First-principles data

Formula; Symmetry; System; Theory; Remark; Surface formation energy [J/m²]
monoclinic MgAl4Te7; P21; (101)-oriented surface; DFT-r2SCAN; perhaps lowered by a distortion; 0.26